First-principles data

Crystal  Symmetry  Case  Theory  Result
NbCu2  I4/mmm, No. 139  -  optB86b-vdW  density of states within about 0.2 eV of the Fermi level 0.730 states/eV per atom; mean Fermi velocity 5.590 10⁵ m/s
Ge2SiC  R3m, No. 160  S atom occupying a C lattice site (SC), 14.3% S doping  DFT (PBEsol)  density of states within about 0.4 eV of the Fermi level 0.202 states/eV per atom